Computed values

* MgRu5 (C2): r²SCAN volume 15 Å³/atom